Computed values

r²SCAN gives the N(O) defect in monoclinic hafnium(IV) oxide (O sublattice position coordinated by 3 Hf atoms, mean separation 2.08 Å, total spin magnetization 0 μB (charge state +3), 1 μB (charge state +2), metastable state of the +3 defect) (remark: one charge is never the lowest (negative U); a lower electronic state was found; one charge would lose its carrier to a band; such values missed their lab check) a ħΩ (charge +3, +3/+2 configuration coordinate) of 29 meV, a lattice relaxation energy in charge state +2, starting from the relaxed structure of charge state +3 of 1.17 eV, an electron–phonon coupling strength (Huang–Rhys factor) in charge state +2, from the geometry of charge state +3 of 30, a ħΩ (charge +2, +3/+2 configuration coordinate) of 33 meV and a FWHM at 0 K of the luminescence from electron capture by a centre of charge +3 of 0.56 eV.

HSE06 gives Zn on Si's site in β-Si3N4 in P63/m (net spin 2 μB at charge 0 and 1 μB at charge -1) (remark: such values missed their lab check) a ħΩ (charge 0, 0/-1 configuration coordinate) of 52 meV, a lattice relaxation energy in charge state -1, starting from the relaxed structure of charge state 0 of 0.75 eV, an electron–phonon coupling strength (Huang–Rhys factor) in charge state -1, from the geometry of charge state 0 of 10, a ħΩ (charge -1, 0/-1 configuration coordinate) of 64 meV and a FWHM at 0 K of the luminescence from electron capture by a centre of charge 0 of 0.60 eV.